Calculated properties

When Au on Si's site at the Frank partial of vacancy type in Si [Fd-3m] (Burgers vector 1/3⟨111⟩, line along ⟨110⟩, fault plane (111), core structure: 5/7 ring, with every atom fourfold, one defect per 15.4 Å of line) is calculated with HSE06 on r²SCAN geometries (remark: the same calculation in r2SCAN missed its lab check), the binding energy to the dislocation (positive = attractive) for a mid-gap Fermi level, charge state -1 at the core and 0 in the bulk is 2.35 eV, the defect–dislocation interaction energy at defect charge q = 0, with attraction counted as positive is 2.13 eV and the defect–dislocation interaction energy at defect charge q = -1, with attraction counted as positive is 2.45 eV.
When Te dopant on the As sublattice at the Ga-core Lomer dislocation (pure edge) in gallium arsenide GaAs [F-43m] (Burgers vector 1/2⟨110⟩, line along ⟨110⟩, glide plane (001), core structure: 5/7 ring, one defect per 16.0 Å of line) is calculated with dielectric-dependent r²SCAN hybrid on r²SCAN geometries (remark: the same calculation in r2SCAN missed its lab check in Si; includes the potential of a charged line, which depends on the cell; the crystal between the cell's cores is strongly sheared), the defect–dislocation interaction energy at defect charge q = +1, with attraction counted as positive is 0.85 eV.
When Si-site Ga in the core of the 90° Si-core Shockley partial in SiC [F-43m] (Burgers vector 1/6⟨112⟩, line along ⟨110⟩, glide plane (111), core structure: glide set, with the double-period reconstruction, one defect per 12.3 Å of line) is calculated with HSE06 on r²SCAN geometries (remark: the same calculation in r2SCAN missed its lab check in Si), the dislocation binding energy for a Fermi level 0.64 eV above the valence band maximum, positive if attractive is 2.09 eV and the dislocation binding energy for a Fermi level 2.23 eV above the valence band maximum, positive if attractive is 0.62 eV.